Q: What does DFT (r2SCAN) give for Be2SiS4 (I-42m, no. 121)?
A: The optical dielectric constant is 5.16, the min. optical phonon freq. (Γ point) is 191 cm^-1, the ω_max(Γ) with LO–TO splitting is 623 cm^-1 and the mean polar phonon frequency is 443 cm^-1.

Q: What does hybrid DFT (HSE06) give for RbLaO2 (R-3m)?
A: The optical dielectric constant is 3.37, the frequency of the lowest-lying optical mode is 61 cm^-1 and the maximum phonon frequency ω_max is 479 cm^-1.

Task: estimate the DFT (r2SCAN) result for ordered NaGa0.5Al0.5SiO4 (P-4, no. 81).
Answer: optical dielectric constant 2.42, min. optical phonon freq. (Γ point) 78 cm^-1, ω_max(Γ) with LO–TO splitting 1064 cm^-1 and mean polar phonon frequency 192 cm^-1

Task: estimate the hybrid DFT (HSE06) result for SnK2As2O6 (R-3m, no. 166).
Answer: optical dielectric constant 3.21, min. optical phonon freq. (Γ point) 62 cm^-1 and ω_max(Γ) with LO–TO splitting 783 cm^-1

Task: estimate the DFT (r2SCAN) result for IrAsSe (P213, no. 198).
Answer: optical dielectric constant 15.11

Task: estimate the DFT (r2SCAN) result for silver metavanadate (R3c, no. 161).
Answer: optical dielectric constant 7.20

Task: estimate the DFT (r2SCAN) result for Al3AsO6 (P-3).
Answer: optical dielectric constant 3.18

Task: estimate the DFT (r2SCAN) result for PbZrO3 (R3c).
Answer: optical dielectric constant 5.50, min. optical phonon freq. (Γ point) 52 cm^-1, ω_max(Γ) with LO–TO splitting 786 cm^-1 and mean polar phonon frequency 96 cm^-1
When PbZrO3 (Pbam) is measured, the electronic permittivity is 4.8.

Q: What does DFT (r2SCAN) give for NbLaSr2O6 (P21, no. 4)?
A: The optical dielectric constant is 4.15, the min. optical phonon freq. (Γ point) is 73 cm^-1, the ω_max(Γ) with LO–TO splitting is 735 cm^-1 and the mean polar phonon frequency is 127 cm^-1.

Q: What does DFT (r2SCAN) give for LiNbMoO6 (R3)?
A: The optical dielectric constant is 5.22, the min. optical phonon freq. (Γ point) is 128 cm^-1, the ω_max(Γ) with LO–TO splitting is 959 cm^-1 and the mean polar phonon frequency is 176 cm^-1.

Task: estimate the DFT (r2SCAN) result for TlCaBr3 (Cmcm).
Answer: optical dielectric constant 3.79

Q: What does DFT (r2SCAN) give for ZrSr2GeO6 (I4/m, no. 87)?
A: The optical dielectric constant is 4.10, the min. optical phonon freq. (Γ point) is -16 cm^-1 and the ω_max(Γ) with LO–TO splitting is 826 cm^-1.

Q: What does DFT (r2SCAN) give for CaCs2F4 (I4/mmm, no. 139)?
A: The optical dielectric constant is 2.26.

Task: estimate the DFT (r2SCAN) result for GaGeSiAs (R3m, no. 160).
Answer: optical dielectric constant 12.54, min. optical phonon freq. (Γ point) 72 cm^-1, ω_max(Γ) with LO–TO splitting 405 cm^-1 and inverse effective dielectric constant (1/ε∞ − 1/ε_0) 0.0052

Task: estimate the DFT (r2SCAN) result for ThPb2S4 (I-42d, no. 122).
Answer: optical dielectric constant 10.54

Task: estimate the hybrid DFT (HSE06) result for Y(SeO3)F (P21/m).
Answer: optical dielectric constant 2.68, min. optical phonon freq. (Γ point) 52 cm^-1 and ω_max(Γ) with LO–TO splitting 932 cm^-1

Task: estimate the DFT (r2SCAN) result for sodium tetrafluoroaurate (P4/mbm, no. 127).
Answer: optical dielectric constant 2.40, frequency of the lowest-lying optical mode 49 cm^-1, ω_max(Γ) with LO–TO splitting 624 cm^-1 and Na vibrational wavenumber (in phase with its own images) 154 cm^-1

Q: What does DFT (r2SCAN) give for BeCN2 (Cmc21, no. 36)?
A: The optical dielectric constant is 5.06, the min. optical phonon freq. (Γ point) is 273 cm^-1, the ω_max(Γ) with LO–TO splitting is 1620 cm^-1 and the mean polar phonon frequency is 691 cm^-1.

Q: What does DFT (r2SCAN) give for calcium thiocyanate (P21/c, no. 14)?
A: The optical dielectric constant is 3.27.

Task: estimate the DFT (r2SCAN) result for In2C3N6 (C2/m, no. 12).
Answer: optical dielectric constant 3.82

Q: What does DFT (r2SCAN) give for K2Ti2O5 (C2/m)?
A: The optical dielectric constant is 3.35, the frequency of the lowest-lying optical mode is -4 cm^-1, the ω_max(Γ) with LO–TO splitting is 937 cm^-1, the largest principal refractive index is 1.88 and the largest principal value of Z*(Ti) is 4.72 e.

Q: What does DFT (r2SCAN) give for rhombohedral cesium lead fluoride?
A: The optical dielectric constant is 2.83.

Task: estimate the DFT (r2SCAN) result for Na3YB2O6 (P21/c, no. 14).
Answer: optical dielectric constant 2.73, min. optical phonon freq. (Γ point) 6 cm^-1, ω_max(Γ) with LO–TO splitting 1388 cm^-1 and mean polar phonon frequency 6 cm^-1

Q: What does DFT (r2SCAN) give for BiAgLi2Br6 (C2, no. 5)?
A: The optical dielectric constant is 4.41.